Calculated properties

1. rhombohedral cobalt monoaluminide(10-10) (space group R-3m, rhombohedral), t_film = 5.4 Å: r²SCAN density of states within about 0.2 eV of the Fermi level 0.389 states/eV per atom, spin polarisation near the Fermi level 19.83 %, largest spin moment on one atom 1.652 μB
2. WGe2 (space group I4/mmm), (001) surface, 8.2 Å film: r2SCAN+rVV10 density of states within about 0.2 eV of the Fermi level 0.564 states/eV per atom
3. niobium-three-tin, film, in (111) orientation,, roughly 7 Å in thickness, outermost Sn sites occupied by Zn: PBEsol density of states within about 0.2 eV of the Fermi level 1.407 states/eV per atom
4. B2 ScRu (space group Pm-3m): PBEsol density of states within about 0.2 eV of the Fermi level 0.988 states/eV per atom, mean Fermi velocity 4.908 10⁵ m/s
5. TaGe2 (space group P6222), (0001) surface, 11.2 Å film: PBEsol density of states within about 0.2 eV of the Fermi level 0.712 states/eV per atom
6. delta′-Ti2N (space group I41/amd): LDA density of states within about 0.2 eV of the Fermi level 0.413 states/eV per atom
7. WC-type niobium(III) nitride(11-20) (space group P-6m2, hexagonal), t_film = 7.3 Å: PW91 density of states within about 0.2 eV of the Fermi level 0.540 states/eV per atom
8. CoCu₂, film, in (0001) orientation,, ~13 Å slab cut parallel to the {111} planes of the cubic parent structure: LDA density of states within about 0.2 eV of the Fermi level 0.960 states/eV per atom, spin polarisation near the Fermi level -64.25 %, largest spin moment on one atom 1.526 μB